Calculated properties

| Crystal | Case | Method | Base-10 logarithm of the per-site reverse rate constant in s⁻¹ at 300 °C and unit coverages |
|---|---|---|---|
| the reaction N2H4* → NH2NH* + H* on Ru(0001) precovered with 2.9 tmm per nm² | 1.02 nm² cell, tmm: trimethylenemethane | harmonic transition-state theory on RPBE//rev-vdW-DF2 | 3.3 |